With r2SCAN ΔSCF, we obtain for an O atom (neighbours Ga at 1.80 Å (which has 4 O), Zn at 1.94 Å (4 O), Zn at 1.95 Å (4 O)) in amorphous InGaZnO4 (cooled at 3 K/ps) (defect-free, quenched sample 1) (remark: not checked against measurements; a learned potential made the glass) an E_B(O 1s) − ⟨E_B(O 1s, defect-free film)⟩ of -0.33 eV.